crystal, symmetry, case, functional, result
RuCu₂O₅ (ruthenium copper oxide), C2/m, "neutral V_O center (4-fold site), supercell size: 32 atoms, reference: pure elements", r²SCAN+D3(BJ), E_f 1.9 eV
Zn₃GaAlN₄ (zinc gallium aluminum nitride), Cc, -, PBEsol, calculated max. energy gap near E_F 0.905 eV; calculated E_LUMO − E_HOMO 0.905 eV
Zr₂Pt₂SSe₇, P3m1, "P_Se center (site 3 of 7), 1 of 21 replaced", r²SCAN+D3(BJ), substitutional energy 1.9 eV
La5GaSe4, I4/m, "(100) surface, 14.4 Å film", r2SCAN, WF 2.4 eV